Simulation summary

We ran optB88-vdW//rev-vdW-DF2 on the reaction cyclo[CCCH2CH2CCCH2CH]* → CCH2CH2CCCH2CHC* on Ru(0001) (remark: the same calculation in rev-vdW-DF2 missed its lab check) and found that its activation barrier from the adsorbed reactant is 0.46 eV.
When *CF2C(O)O → *CFC(O)O + *F over Ir(111) is calculated with rev-vdW-DF2 (remark: this method missed its lab check), the activation barrier from the adsorbed reactant is 0.46 eV.
We ran r²SCAN+rVV10//rev-vdW-DF2 on dissociation of adsorbed SiBr2I into SiBr2* and I* on Si-terminated Mo3Si(110) (remark: the same calculation in rev-vdW-DF2 missed its lab check) and found that its activation barrier from the adsorbed reactant is 0.12 eV.
When *CH3CH → *CH2CH + *H over Ni(111) is calculated with r²SCAN+rVV10//rev-vdW-DF2 (remark: the same calculation in rev-vdW-DF2 missed its lab check), the activation barrier from the adsorbed reactant is 0.52 eV.
When the reaction NiCl* → Ni* + Cl* on Ni-terminated δ-Ni2Si(100) (axes b < a < c) is calculated with optB88-vdW//rev-vdW-DF2 (remark: the same calculation in rev-vdW-DF2 missed its lab check), the activation barrier from the adsorbed reactant is 0.20 eV.
We ran rev-vdW-DF2 on the reaction SiClCH3* → CH3* + SiCl* on Si-terminated C49-TiSi2(021) (axes a < c < b) (remark: this method missed its lab check) and found that its activation barrier from the adsorbed reactant is 1.16 eV.
When the dissociation step Al(CH3CH(CH2)CH3)2Cl(ad) → Al(CH3CH(CH2)CH3)2(ad) + Cl(ad) on the Al/Rh-terminated RhAl(110) slab is calculated with r²SCAN+rVV10//rev-vdW-DF2 (remark: the same calculation in rev-vdW-DF2 missed its lab check; an adsorbate has partly split), the activation barrier from the adsorbed reactant is 0.27 eV.
We ran rev-vdW-DF2 on the reaction Ir(Me-amd)(CO)2* → Ir(CH3NC(CH3)NCH2)(CO)2* + H* on Al/Ir-terminated IrAl(110) (Me-amd: N,N'-dimethylacetamidinate) (remark: this method missed its lab check) and found that its activation barrier from the adsorbed reactant is 0.65 eV and its energy of the transition state relative to the gas-phase reactant is -2.40 eV.
We ran r²SCAN+rVV10//rev-vdW-DF2 on *BHBr → *BBr + *H over Mo(321) (remark: the same calculation in rev-vdW-DF2 missed its lab check; the barrier may be too low, as DFT didn't follow the whole path) and found that its activation barrier from the adsorbed reactant is 0.35 eV.
When the reaction SiBr2* → SiBr* + Br* on Si-terminated hexagonal MoSi2(10-11) is calculated with RPBE//rev-vdW-DF2, the activation barrier from the adsorbed reactant is 0.17 eV and the energy of the transition state relative to the gas-phase reactant is -1.40 eV.
We ran optB88-vdW//rev-vdW-DF2 on the reaction Al(N(CH3)2)(iPr-amd)* → Al(iPr-amd)* + N(CH3)2* on Al/Ni-terminated NiAl(110) (iPr-amd: N,N'-diisopropylacetamidinate) (remark: the same calculation in rev-vdW-DF2 missed its lab check; the saddle has no imaginary mode on a rigid slab; the saddle is mainly another motion than the bond's breaking) and found that its activation barrier from the adsorbed reactant is 1.05 eV.
We ran r²SCAN+rVV10//rev-vdW-DF2 on splitting of chemisorbed CH3CNC(CH2)CH2 into adsorbed CH2C(CH2)NCCH2 and a hydrogen adatom on Al-terminated θ-CuAl2(001) (remark: the same calculation in rev-vdW-DF2 missed its lab check; the surface itself rearranges) and found that its activation barrier from the adsorbed reactant is 0.96 eV.
When O2_ad → 2 O_ad on Rh(111) with a preadsorbed O layer of 6.0 atoms nm⁻² (simulation cell of 1.01 nm² in the surface plane) is calculated with r²SCAN+rVV10//rev-vdW-DF2 (remark: the same calculation in rev-vdW-DF2 missed its lab check on clean surfaces' barriers; the slab's lower magnetic state isn't used), the activation barrier from the adsorbed reactant is 0.56 eV, the reverse activation barrier from the separately adsorbed products is 2.73 eV and the energy of the transition state less that on the clean surface, both relative to the gas is 0.73 eV.
We ran rev-vdW-DF2 on the loss of one H atom from adsorbed CH2NH2 to the Co/Si-terminated CoSi(100) surface, leaving CH2NH* and H* (remark: this method missed its lab check) and found that its activation barrier from the adsorbed reactant is 1.32 eV.
We ran r²SCAN+rVV10//rev-vdW-DF2 on the surface reaction Co(CO)2(NO)_ads → Co(CO)(NO)_ads + CO_ads at the Al/Co-terminated (110) surface of CoAl (remark: the same calculation in rev-vdW-DF2 missed its lab check; the energy of spin polarization is rev-vdW-DF2's; the slab's lower magnetic state isn't used) and found that its activation barrier from the adsorbed reactant is 0.25 eV.
When the NiSi(010) surface step C2H2(ad) → CHC(ad) + H(ad) (Ni/Si-terminated, cell edges b < a < c) is calculated with rev-vdW-DF2 (remark: this method missed its lab check), the activation barrier from the adsorbed reactant is 1.46 eV and the energy of the transition state relative to the gas-phase reactant is -1.31 eV.
When the reaction Al(N(CH3)2)3I* → Al(N(CH3)2)2I* + N(CH3)2* on Al-terminated Al3Ta(110) is calculated with RPBE//rev-vdW-DF2 (remark: the barrier may be too low, as DFT didn't follow the whole path), the activation barrier from the adsorbed reactant is 0.27 eV.
When the reaction CoCp(CO)* → Co(CO)* + (Cp)* on Co(0001) is calculated with optB88-vdW//rev-vdW-DF2 (remark: the same calculation in rev-vdW-DF2 missed its lab check; the saddle has no imaginary mode on a rigid slab; the barrier may be far too high, as the path may not begin at the reactant's lowest pose), the activation barrier from the adsorbed reactant is 0.81 eV.
We ran RPBE//rev-vdW-DF2 on the reaction CoCl* → Co* + Cl* on Si-terminated CoSi2(111) precovered with 16.1 Si per nm² (simulation cell of 1.12 nm² in the surface plane) and found that its activation barrier from the adsorbed reactant is 0.37 eV, its reverse activation barrier from the separately adsorbed products is 0.33 eV and its energy of the transition state less that on the clean surface, both relative to the gas is 0.17 eV.
When the surface reaction SiH2N(CH3)2_ads → N(CH3)2_ads + SiH2_ads over W(110) is calculated with r²SCAN+rVV10//rev-vdW-DF2 (remark: the same calculation in rev-vdW-DF2 missed its lab check), the activation barrier from the adsorbed reactant is 0.39 eV.
We ran rev-vdW-DF2 on the decomposition SiH3CH3* → SiH2CH3* + H* over Si-terminated PtSi(011), indexed with b < a < c (remark: this method missed its lab check) and found that its activation barrier from the adsorbed reactant is 0.35 eV and its energy of the transition state relative to the gas-phase reactant is 0.04 eV.
When the reaction Mo(NH)(OH)* → Mo(NH)* + OH* on Mo/N-terminated β-Mo2N(001) is calculated with optB88-vdW//rev-vdW-DF2 (remark: the same calculation in rev-vdW-DF2 missed its lab check; the program warned about an electronic state), the activation barrier from the adsorbed reactant is 1.48 eV.
We ran rev-vdW-DF2 on the reaction Ta(Cp)* → Ta(cyclo[CCHCHCHCH])* + H* on Si-terminated TaSi2(10-12) (remark: this method missed its lab check) and found that its activation barrier from the adsorbed reactant is 1.71 eV.
When the reaction SiHF3* → SiHF2* + F* on Ru/Si-terminated CsCl-type RuSi(110) is calculated with optB88-vdW//rev-vdW-DF2 (remark: the same calculation in rev-vdW-DF2 missed its lab check; a pose with a barely broken bond is lower; the barrier may be too low, as DFT didn't follow the whole path; it probably has a faster way to split; DFT didn't follow the whole path), the activation barrier from the adsorbed reactant is 0.99 eV.